First-principles data

Compound; Space group; System; Theory; Result
GeNiSi; -; film, in (110) orientation,, thickness t ≈ 8 Å; DFT-PBEsol; "lattice constant a 3.915 Å; lattice constant b 5.537 Å; mean distance to the nearest neighbour 2.354 Å; height between the outermost atoms 6.074 Å"
V2W5N7; Amm2; -; DFT-PBE; "lattice constant a 2.822 Å; lattice constant b 2.852 Å; lattice constant c 34.40 Å"